DFT results

crystal & space group & functional & remark & result \\
\hline
LaAgCu intermetallic & C2/m & PET-OMAD-S (machine-learned potential) & - & arithmetic mean of the Voigt and Reuss shear moduli 27.79 GPa; Young's modulus E in the Hill approximation 74.54 GPa; ν_VRH 0.341; isotropic aggregate VP 3.747 km/s; transverse elastic wave velocity in the polycrystal 1.839 km/s; Debye characteristic temperature from elastic data 223.2 K \\
H4Hg2N2BrCl & Pmm2 & MACE-MPA-0+D3(BJ) (machine-learned potential) & - & arithmetic mean of the Voigt and Reuss shear moduli 7.83 GPa; Young's modulus E in the Hill approximation 21.65 GPa; highest Γ-point phonon frequency of the simulation cell 3262 cm⁻¹; formation energy referenced to the Pmma phases of H2HgNCl and H2HgNBr 3.439 meV per atom; ν_VRH 0.383; isotropic aggregate VP 2.722 km/s \\
LaPd2Au intermetallic & Pmma & MACE-MPA-0 (machine-learned potential) & - & arithmetic mean of the Voigt and Reuss shear moduli 32.12 GPa; Young's modulus E in the Hill approximation 86.35 GPa; ν_VRH 0.344; isotropic aggregate VP 3.535 km/s; transverse elastic wave velocity in the polycrystal 1.723 km/s; Debye characteristic temperature from elastic data 208.7 K \\
yttrium fluoroselenide & P-6m2 & WC & - & arithmetic mean of the Voigt and Reuss shear moduli 51.24 GPa; Young's modulus E in the Hill approximation 131.6 GPa; elastic stiffness constant C11 190.7 GPa; elastic stiffness constant C12 99.81 GPa \\
VMo3B4 & Pm & SevenNet-0 (machine-learned potential) & - & arithmetic mean of the Voigt and Reuss shear moduli 81.18 GPa; Young's modulus E in the Hill approximation 223.1 GPa; highest Γ-point phonon frequency of the simulation cell 619.1 cm⁻¹; formation energy referenced to the Pnma phases of VB and MoB 23.73 meV per atom; ν_VRH 0.374; isotropic aggregate VP 7.184 km/s \\
ordered Cd0.25Hg0.75Se0.5Te0.5 & R3m & DFT (PBEsol) & - & arithmetic mean of the Voigt and Reuss shear moduli 13.91 GPa; Young's modulus E in the Hill approximation 37.89 GPa; elastic stiffness constant C11 69.16 GPa; elastic stiffness constant C12 36.71 GPa; elastic stiffness constant C13 31.74 GPa; elastic stiffness constant C33 73.19 GPa \\
AlPTe2Se2 & P1 & MACE-MPA-0 (machine-learned potential) & - & arithmetic mean of the Voigt and Reuss shear moduli 9.68 GPa; Young's modulus E in the Hill approximation 24.72 GPa; ν_VRH 0.277; isotropic aggregate VP 2.749 km/s; transverse elastic wave velocity in the polycrystal 1.526 km/s; Debye characteristic temperature from elastic data 160.4 K \\
Ti2VC (titanium vanadium carbide) & P6_3/mmc & PET-OMat-S (machine-learned potential) & - & arithmetic mean of the Voigt and Reuss shear moduli 60.74 GPa; Young's modulus E in the Hill approximation 159.3 GPa; elastic stiffness constant C11 276.0 GPa; elastic stiffness constant C12 107.4 GPa; elastic stiffness constant C13 64.54 GPa; elastic stiffness constant C33 248.1 GPa \\
Ca8Y intermetallic & I4/mmm & SevenNet-0 (machine-learned potential) & - & arithmetic mean of the Voigt and Reuss shear moduli 7.34 GPa; Young's modulus E in the Hill approximation 19.39 GPa; elastic stiffness constant C11 29.22 GPa; elastic stiffness constant C12 10.08 GPa; elastic stiffness constant C13 14.67 GPa; elastic stiffness constant C33 24.63 GPa \\
Nb2Co5Ir & I4/mmm & PET-OMat-S (machine-learned potential) & - & arithmetic mean of the Voigt and Reuss shear moduli 125.3 GPa; Young's modulus E in the Hill approximation 316.2 GPa; highest Γ-point phonon frequency of the simulation cell 258.9 cm⁻¹; formation energy referenced to the Pm-3m phases of NbIr3 and NbCo3 6.689 meV per atom; ν_VRH 0.262; isotropic aggregate VP 5.954 km/s \\
Ir4CuNi3 intermetallic & Fmm2 & PET-OMat-S (machine-learned potential) & - & arithmetic mean of the Voigt and Reuss shear moduli 94.69 GPa; Young's modulus E in the Hill approximation 252.1 GPa; highest Γ-point phonon frequency of the simulation cell 247.8 cm⁻¹; formation energy referenced to the Pmmn phases of IrNi and IrCu 9.465 meV per atom; ν_VRH 0.331; isotropic aggregate VP 4.824 km/s \\
Sc3FeIn3Ge2 & P-62m & PET-OMat-S (machine-learned potential) & - & arithmetic mean of the Voigt and Reuss shear moduli 41.57 GPa; Young's modulus E in the Hill approximation 106.2 GPa; elastic stiffness constant C11 131.8 GPa; elastic stiffness constant C12 49.20 GPa; elastic stiffness constant C13 62.64 GPa; elastic stiffness constant C33 102.5 GPa \\
TiAl12 & Im-3 & PET-OMat-S (machine-learned potential) & - & arithmetic mean of the Voigt and Reuss shear moduli 31.43 GPa; Young's modulus E in the Hill approximation 82.90 GPa; elastic stiffness constant C11 125.1 GPa; elastic stiffness constant C12 51.90 GPa; elastic stiffness constant C44 28.40 GPa; ν_VRH 0.319 \\
Ta2Nb3Au intermetallic & Cmmm & SevenNet-l3i5 (machine-learned potential) & - & arithmetic mean of the Voigt and Reuss shear moduli 26.78 GPa; Young's modulus E in the Hill approximation 76.53 GPa; highest Γ-point phonon frequency of the simulation cell 166.1 cm⁻¹; formation energy referenced to the Cmmm phases of Nb5Au and Ta5Au -7.981 meV per atom; ν_VRH 0.429; isotropic aggregate VP 4.123 km/s \\
Y6PdCu5 intermetallic & Cmmm & PET-OMAD-S (machine-learned potential) & - & arithmetic mean of the Voigt and Reuss shear moduli 33.71 GPa; Young's modulus E in the Hill approximation 88.06 GPa; ν_VRH 0.306; isotropic aggregate VP 4.287 km/s; transverse elastic wave velocity in the polycrystal 2.266 km/s; Debye characteristic temperature from elastic data 277.0 K \\
Ti3Co2IrRh3Al3 & Imm2 & MACE-MPA-0 (machine-learned potential) & doubtful: it relaxed to a cell whose proportions differ from the given one's by over 8% & arithmetic mean of the Voigt and Reuss shear moduli 67.30 GPa; Young's modulus E in the Hill approximation 182.2 GPa; highest Γ-point phonon frequency of the simulation cell 338.8 cm⁻¹; formation energy referenced to the I-4m2 phases of TiIrRhAl and TiCoRhAl -1.827 meV per atom; ν_VRH 0.353; isotropic aggregate VP 5.907 km/s \\
AgCuGa2Se4 (silver copper gallium selenide) & I-4 & B3LYP & - & arithmetic mean of the Voigt and Reuss shear moduli 24.39 GPa; Young's modulus E in the Hill approximation 63.21 GPa; elastic stiffness constant C11 72.74 GPa; elastic stiffness constant C12 39.75 GPa; elastic stiffness constant C13 41.79 GPa; elastic stiffness constant C33 71.78 GPa \\
Hf2SnS5Se & Cm & PET-OMat-S+D3(BJ) (machine-learned potential) & - & arithmetic mean of the Voigt and Reuss shear moduli 22.90 GPa; Young's modulus E in the Hill approximation 57.07 GPa; ν_VRH 0.246 \\
FrCdP (francium cadmium phosphide) & P4/nmm & PET-MAD-S 1.6+D3(BJ) (machine-learned potential) & - & arithmetic mean of the Voigt and Reuss shear moduli 16.34 GPa; Young's modulus E in the Hill approximation 41.91 GPa; elastic stiffness constant C11 55.56 GPa; elastic stiffness constant C12 12.10 GPa; elastic stiffness constant C13 24.41 GPa; elastic stiffness constant C33 58.11 GPa \\
Zr6Fe7 intermetallic & R-3m & EAM (force field) & - & arithmetic mean of the Voigt and Reuss shear moduli 81.22 GPa; Young's modulus E in the Hill approximation 211.3 GPa; elastic stiffness constant C11 289.7 GPa; elastic stiffness constant C12 125.0 GPa; elastic stiffness constant C13 103.0 GPa; elastic stiffness constant C33 352.6 GPa \\
ordered MnAlSi0.75Ge0.25 & I4mm & PET-OMat-S (machine-learned potential) & - & arithmetic mean of the Voigt and Reuss shear moduli 66.25 GPa; Young's modulus E in the Hill approximation 170.7 GPa; highest Γ-point phonon frequency of the simulation cell 400.7 cm⁻¹; formation energy referenced to the P4/nmm phases of MnAlGe and MnAlSi 3.875 meV per atom; ν_VRH 0.288; isotropic aggregate VP 6.853 km/s \\
PdRhSe3 (palladium rhodium selenide) & R-3 & PET-OMAD-S (machine-learned potential) & - & arithmetic mean of the Voigt and Reuss shear moduli 32.01 GPa; Young's modulus E in the Hill approximation 87.83 GPa; elastic stiffness constant C11 172.3 GPa; elastic stiffness constant C12 102.5 GPa; elastic stiffness constant C13 99.85 GPa; elastic stiffness constant C33 115.2 GPa \\
InSiTe3 & C2/m & MACE-MPA-0+D3(BJ) (machine-learned potential) & - & arithmetic mean of the Voigt and Reuss shear moduli 13.46 GPa; Young's modulus E in the Hill approximation 35.33 GPa; ν_VRH 0.313 \\
Hf2FePdSb2 (hafnium iron palladium antimonide) & I-42d & DFT (PBEsol) & - & arithmetic mean of the Voigt and Reuss shear moduli 70.89 GPa; Young's modulus E in the Hill approximation 183.2 GPa; elastic stiffness constant C11 237.6 GPa; elastic stiffness constant C12 103.7 GPa; elastic stiffness constant C13 97.36 GPa; elastic stiffness constant C33 249.2 GPa \\